1. Sn3Se4 [C2/m], at 4.5 GPa: PET-MAD-S 1.6 (machine-learned potential) volume 25 Å³ per atom
2. S2Sb [Pa-3, #205]: r²SCAN+D3(BJ) density 4.640 g/cm³, mean distance to the nearest neighbour 2.631 Å, lattice constant a 6.432 Å, shortest distance from Sb to another atom 2.631 Å
3. Mg3Lu4Al [P4/mmm], +2.4% biaxial strain in the (001) plane: LDA density of states within about 0.2 eV of the Fermi level 0.917 states/eV per atom
4. Al3Cu7Ru2 [I-4m2, #119], +3% biaxial strain parallel to (001): PBEsol net moment 0.0 μB per atom
5. ordered WSe1.25Te0.75 [P3m1, #156]: rev-vdW-DF2 (remark: doubtful: the gap is so narrow that the bands may be crossed or inverted) computed smallest direct gap 0.416 eV
6. ordered InAs0.2Sb0.8 [R3m, #160], +1.5% biaxial strain parallel to (0001): r2SCAN volume 35 Å³ per atom
7. Ba2FePbO6 [Fm-3m], at 9 GPa: PBEsol (remark: not the ground state) volume 13 Å³ per atom
8. Cd2CoC10N4O8H14Cl4 [P-1, #2]: r²SCAN+rVV10 (remark: doubtful) mean electron mass 4.80 electron masses